scalar-relativistic Hartree-Fock predicts that a pair of neutral Sn and Te atoms in vacuum (lowest electronic state found, spin-unrestricted) (remark: unlike r2SCAN's) has a net number of unpaired spins (0.6 Å apart) of 6.
scalar-relativistic LDA gives an isolated pair of neutral As and Ru atoms (lowest electronic state found, spin-unrestricted) (remark: unlike r2SCAN's) a net number of unpaired spins (0.8 Å apart) of 1, a net number of unpaired spins (0.9 Å apart) of 1, a net number of unpaired spins (1 Å apart) of 1 and a net number of unpaired spins (2 Å apart) of 1.
scalar-relativistic r²SCAN predicts that an isolated pair of neutral Kr and I atoms (lowest electronic state found, spin-unrestricted) has a net number of unpaired spins (3.5 Å apart) of 1.
scalar-relativistic r²SCAN gives an isolated pair of neutral Sc and Tc atoms (lowest electronic state found, spin-unrestricted) (remark: spin-contaminated, so the true ground state's may differ) a net number of unpaired spins (2 Å apart) of 2.
scalar-relativistic r²SCAN predicts that a pair of neutral Ca and W atoms in vacuum (lowest electronic state found, spin-unrestricted) has a net number of unpaired spins (0.3 Å apart) of 0.00, a net number of unpaired spins (0.35 Å apart) of 0.00, a net number of unpaired spins (0.4 Å apart) of 0.00, a net number of unpaired spins (0.45 Å apart) of 0.00, a net number of unpaired spins (0.5 Å apart) of 0.00 and a net number of unpaired spins (0.6 Å apart) of 0.00.
scalar-relativistic CCSD(T) predicts that a pair of neutral Si and Pd atoms in vacuum (lowest electronic state found, spin-unrestricted) (remark: unlike r2SCAN's) has a net number of unpaired spins (0.5 Å apart) of 0.00, a net number of unpaired spins (0.7 Å apart) of 0.00 and a net number of unpaired spins (1.3 Å apart) of 0.00.
scalar-relativistic CCSD(T) predicts that a pair of neutral O and Pb atoms in vacuum (lowest electronic state found, spin-unrestricted) (remark: unlike r2SCAN's) has a net number of unpaired spins (1.1 Å apart) of 0.00.
scalar-relativistic r²SCAN predicts that a pair of neutral Sr and La atoms in vacuum (lowest electronic state found, spin-unrestricted) has a net number of unpaired spins (1.4 Å apart) of 5, a net number of unpaired spins (1.5 Å apart) of 5, a net number of unpaired spins (1.6 Å apart) of 3, a net number of unpaired spins (1.8 Å apart) of 3, a net number of unpaired spins (2 Å apart) of 3 and a net number of unpaired spins (2.2 Å apart) of 3.